DFT results

According to r2SCAN+rVV10//rev-vdW-DF2, Mo(321) slab with a NO adsorbate layer (supercell area of 1.11 nm²) (remark: lies above a mixture of thinner and denser layers in rev-vdW-DF2) has a mean adsorption energy per adsorbate at 6.3 per nm² (negative values mean binding) of -3.70 eV and a mean adsorption energy per adsorbate at 12.6 per nm² (negative values mean binding) of -3.20 eV. According to RPBE//rev-vdW-DF2, Ru(0001) slab with a PF3 adsorbate layer (supercell area of 1.02 nm²) has a mean adsorption energy per adsorbate at 6.9 per nm² (negative values mean binding) of 0.01 eV. According to optB88-vdW//rev-vdW-DF2, an adlayer of CO on Ir(111) (1.03 nm² cell) has a mean adsorption energy per adsorbate at 13.6 per nm² (negative values mean binding) of -1.60 eV and a mean adsorption energy per adsorbate at 15.5 per nm² (negative values mean binding) of -1.45 eV.